Computed values

WCo₂Pt (I4̄m2) / r2SCAN meta-GGA / volume: 13.0 Å^3/atom
BeZnS₂ (Pmn2₁), (010) slab, 14.5 Å slab / TASK / theoretical lowest direct bandgap: 4.249 eV
BaBi₂As (C2/m) / DFT-LDA / density of states N(E) averaged over approximately EF ± 0.4 eV: 0.288 states/eV per atom
ZrTiCu2Si4 (P4mm) / vdW-DF3-opt2 / density of states N(E) averaged over approximately EF ± 0.4 eV: 0.418 states/eV per atom